Computed values

When dissociative ionization of gaseous Mg(OH)₂ by electron impact to give Mg(OH) + OH⁺ + 2 e⁻ is calculated with B2GP-PLYP-D3(BJ)//ωB97X-D3(BJ) (remark: not checked against measurements), the thermochemical threshold energy at 0 K is 17.55 eV.
When the gas-phase ion-pair formation e⁻ + Hmmp → CH3OCH2C(CH3)2⁺ + OH⁻ + e⁻ (parent molecule: 1-methoxy-2-methyl-2-propanol) is calculated with r2SCAN-D4//ωB97X-D3(BJ) (remark: not checked against measurements), the thermochemical threshold energy at 0 K is 8.83 eV.
We ran PBE0-D3(BJ)//ωB97X-D3(BJ) on the gas-phase dissociative ionization e⁻ + TiCl3(StBu) → TiCl2(StBu)⁺ + Cl + 2 e⁻ (remark: not checked against measurements) and found that its thermochemical threshold energy at 0 K is 11.35 eV.
We ran B2GP-PLYP-D3(BJ)//ωB97X-D3(BJ) on the gas-phase ion-pair formation e⁻ + Ru(allyl)(CO)3 → Ru(allyl)(CO)2⁻ + CO⁺ + e⁻ (remark: not checked against measurements) and found that its thermochemical threshold energy at 0 K is 13.14 eV.